Calculated properties

BEEF-vdW gives In2Al2NAs3 (P-4m2) a lowest optical phonon at the zone centre (negative if imaginary) of 58.99 cm⁻¹.

DFT-PBEsol gives CaGaH5 (F-43m) a volume of 9.2 Å³/atom.

DFT-PBEsol gives Al₂SSe₂ (I4₁md) a static dielectric constant of 7.2.

WC gives Cu₅Sr (F-43m) a formation energy of 0.10 eV/atom.

DFT-r2SCAN gives Rh₆MoTa (P-6m2) a resistivity from phonons at 300 K (in the basal plane) of 14.59 μΩ cm, a resistivity from phonons at 300 K (along c) of 14.57 μΩ cm, an electron-phonon coupling constant λ of 0.296 and an electrons' mean free path at 300 K of 9.311 nm.

DFT-PBEsol predicts that WAg8 (I4/mmm) has a volume of 16.7 Å³/atom.

DFT-PBEsol predicts that Ti₂Ru (I4/mmm) has a volume of 14.7 Å³/atom.

PBEsol+DMFT gives InCo (Pm-3m) a largest lasting moment of a d shell in the paramagnet of 0.389 μB, a largest instantaneous moment of a d shell of 1.420 μB and a mass enhancement of the quasiparticles of 1.876.

SevenNet-0 (machine-learned potential) predicts that IrMnSrAs₂ (F222) has an elastic Debye temperature of 187.8 K.

DFT-PBEsol predicts that Lu₄N₂S₂Se (C2/m) has a volume of 19.7 Å³/atom.

HSE06+D3(BJ) predicts that Sn₂TiSe₆ (C2/m) (-1.2% axial strain in the [010] direction) has a calculated smallest direct gap of 1.021 eV.

DFT-r2SCAN predicts that Sr₂Ba₂AsSbBr₂ (P2/m) (remark: doubtful) has a hole mass (harmonic mean over directions) of 0.695 m_e.

TM predicts that NaAuP2 (Cm) (remark: doubtful: the cell isn't fully relaxed) has a formation energy of -0.19 eV/atom.

LAK gives 6H-ZnS (P63mc) a calculated band gap of 3.24 eV. In experiments on it, the band gap is 3.84 eV (6H).

r2SCAN+SOC gives RhMoW₆ (Cmmm) a density of states within about 0.2 eV of the Fermi level of 0.886 states/eV per atom.

DFT-PBEsol gives diiridium trioxide (R-3c) a lowest optical phonon at the zone centre (negative if imaginary) of 150.0 cm⁻¹.

DFT-r2SCAN predicts that SnSi₅ (P3m1) (remark: doubtful: it includes the strain energy of another functional's geometry) has a formation energy of 0.12 eV/atom.

DFT-PBEsol predicts that SrCo2Al3 (P6/mmm) has a lowest optical phonon at the zone centre (negative if imaginary) of 108.9 cm⁻¹.

RPA@r2SCAN predicts that Ni₅Sc (F-43m) has a formation energy of -0.25 eV/atom.

DFT (LDA) predicts that Sn2CuIn (P4/mmm) has a density of states within about 0.2 eV of the Fermi level of 0.424 states/eV per atom.

DFT-r2SCAN gives NaInSTe (Cc) (remark: without LO-TO splitting) a highest zone-center phonon of 314 cm-1.

DFT-HSE06 gives W₂Nb₃ (R-3m) (remark: without LO-TO splitting) a highest zone-center phonon of 247 cm-1.

HISS+SOC gives Zn₅LaP (P4/mmm) a calculated band gap of 0.00 eV.

MS0 gives Cr₃V₂ (I4/mmm) ((110) biaxial strain, ε = +1%) a volume of 12.0 Å³/atom.